Simulation summary

At the ωB97M-V//ωB97X-D3(BJ) level, gaseous c-C5HF7 (name: 1,3,3,4,4,5,5-heptafluorocyclopentene) shows an energy change of the cation on relaxation from the neutral geometry of -0.44 eV.
At the ωB97M-V//ωB97X-D3(BJ) level, gaseous O3 (name: ozone) (remark: spin-contaminated; DFT may falsely share the charge between the ion's pieces) shows a change in the cation's energy on relaxing from the neutral's geometry (the cation is much stretched) of -0.47 eV.
According to ωB97M-V//ωB97X-D3(BJ), gaseous Hf(NMe2)(OH)3 (name: (dimethylamido)trihydroxohafnium) has an energy change of the cation on relaxation from the neutral geometry of -0.60 eV.
According to ωB97M-V//ωB97X-D3(BJ), gaseous WO3 (name: tungsten trioxide) has an energy change of the cation on relaxation from the neutral geometry of -0.37 eV and an E(anion//anion) − E(anion//neutral) of -0.26 eV.
At the ωB97M-V//ωB97X-D3(BJ) level, gaseous PH2(SMe) (name: (methanethiolato)phosphine) shows an energy change of the cation on relaxation from the neutral geometry of -0.60 eV.
According to ωB97M-V//ωB97X-D3(BJ), gaseous Hf(NMe2)2(NEtMe) (name: bis(dimethylamido)(ethylmethylamido)hafnium) has an energy change of the cation on relaxation from the neutral geometry of -0.23 eV.
At the ωB97M-V//ωB97X-D3(BJ) level, gaseous Te2 (name: ditellurium) (remark: spin-contaminated) shows an energy change of the cation on relaxation from the neutral geometry of 0.01 eV.
At the ωB97M-V//ωB97X-D3(BJ) level, gaseous IrHF3 (name: trifluorohydridoiridium) (remark: spin-contaminated) shows an energy change of the cation on relaxation from the neutral geometry of -0.92 eV.
At the ωB97M-V//ωB97X-D3(BJ) level, gaseous HfMeCl2 (name: dichloro(methyl)hafnium) shows an energy change of the cation on relaxation from the neutral geometry of -0.38 eV and an E(anion//anion) − E(anion//neutral) of -0.03 eV.
According to ωB97M-V//ωB97X-D3(BJ), gaseous SnMe2(OH) (name: hydroxodimethyltin) has an energy change of the cation on relaxation from the neutral geometry of -1.01 eV and an E(anion//anion) − E(anion//neutral) of -0.61 eV.
At the ωB97M-V//ωB97X-D3(BJ) level, gaseous Mo(NH2)2 (name: diamidomolybdenum) shows an energy change of the cation on relaxation from the neutral geometry of -0.38 eV and an E(anion//anion) − E(anion//neutral) of -0.05 eV.
According to ωB97M-V//ωB97X-D3(BJ), gaseous SeH(SiH3) (name: hydrido(silyl)selenium) has an energy change of the cation on relaxation from the neutral geometry of -0.23 eV.
According to ωB97M-V//ωB97X-D3(BJ), gaseous BH3(py) (name: trihydrido(pyridine)boron) has an energy change of the cation on relaxation from the neutral geometry of -1.22 eV and an E(anion//anion) − E(anion//neutral) of -0.17 eV.
At the ωB97M-V//ωB97X-D3(BJ) level, gaseous Ru(C2H4)(CO)4 (name: tetracarbonyl(ethylene)ruthenium) shows an energy change of the cation on relaxation from the neutral geometry of -0.92 eV.
According to ωB97M-V//ωB97X-D3(BJ), gaseous HfCl2(NH2) (name: amidodichlorohafnium) has an energy change of the cation on relaxation from the neutral geometry of -0.22 eV and an E(anion//anion) − E(anion//neutral) of -0.09 eV.
According to ωB97M-V//ωB97X-D3(BJ), gaseous Ni(OH) (name: hydroxonickel) has an energy change of the cation on relaxation from the neutral geometry of -0.11 eV.
At the ωB97M-V//ωB97X-D3(BJ) level, gaseous BMe(NMe2) (name: (dimethylamido)(methyl)boron) shows an energy change of the cation on relaxation from the neutral geometry of -1.32 eV.
According to ωB97M-V//ωB97X-D3(BJ), gaseous Si(nBu)F3 (name: butyltrifluorosilane) has an energy change of the cation on relaxation from the neutral geometry of -1.01 eV.
According to ωB97M-V//ωB97X-D3(BJ), gaseous CoH2F (name: fluorodihydridocobalt) (remark: a ground state's spin is unsure; a species has a lower, rearranged form; spin-contaminated) has an E(cation//rearranged cation) − E(cation//neutral) of -3.04 eV.
According to ωB97M-V//ωB97X-D3(BJ), gaseous Al(GeH3)Cl2 (name: dichloro(germyl)aluminium) has an energy change of the cation on relaxation from the neutral geometry of -0.89 eV and an E(anion//anion) − E(anion//neutral) of -1.03 eV.
According to ωB97M-V//ωB97X-D3(BJ), gaseous HfI4 (name: hafnium tetraiodide) has an energy change of the cation on relaxation from the neutral geometry of -0.39 eV and an E(anion//anion) − E(anion//neutral) of -0.35 eV.
At the ωB97M-V//ωB97X-D3(BJ) level, gaseous SnCl3(OSiMe3) (name: trichloro(trimethylsiloxo)tin) shows an energy change of the cation on relaxation from the neutral geometry of -0.99 eV and an E(anion//anion) − E(anion//neutral) of -1.38 eV.
At the ωB97M-V//ωB97X-D3(BJ) level, gaseous InMe(CF3) (name: methyl(trifluoromethyl)indium) shows an energy change of the cation on relaxation from the neutral geometry of -1.14 eV and an E(anion//anion) − E(anion//neutral) of -0.48 eV.
According to ωB97M-V//ωB97X-D3(BJ), gaseous GeMeF3 (name: trifluoro(methyl)germane) has an energy change of the cation on relaxation from the neutral geometry of -1.07 eV.